r2SCAN run on Mg3MoN3 (Cmcm) finished: D(E) averaged from about 0.4 eV below to about 0.4 eV above EF = 0.087 states/eV per atom
SCAN run on Rb₃TaTe₄ (I4̄3m) finished: calculated lowest direct bandgap = 1.642 eV
HSE06 run on Y₄PtNi₃ (I4/mmm) finished: E_form = -0.6 eV per atom
PBEsol+D3(BJ) run on Cu₃Ge (Pm3̄m), under +0.75% shear between [001] and [110] finished: calculated energy band gap = 0.0 eV